HSE06 on r2SCAN geometries run on low-density amorphous InGaZnO₄ (4.75 g/cm³), O atom (bonded to 2 In and 1 Ga at 1.84 to 2.30 Å), non-defective cell, melt-quench realization 1 (remark: such values missed their lab check; a learned potential made the glass; the sign means little, as η is near 1) finished: ¹⁷O quadrupolar coupling constant C_Q = 4.35 MHz